Task: estimate the DFT-PBEsol result for a freestanding 0.79 nm thick membrane with (0001) surface orientation, made of Co (space group P63/mmc) (4 atomic layers, with 9.6 N atoms/nm² adsorbed in an ordered layer on the top face, 300 K, current along [11-20], by projection on atomic spheres) (remark: a lower magnetic state may have been missed).
Answer: fraction of the ballistic conductance carried by the adsorbed N atoms 3.4 %, fraction of the ballistic conductance carried by layer 1 from the top 30.0 %, fraction of the ballistic conductance carried by layer 2 from the top 24.8 %, fraction of the ballistic conductance carried by layer 3 from the top 17.9 % and fraction of the ballistic conductance carried by layer 4 from the top 23.8 %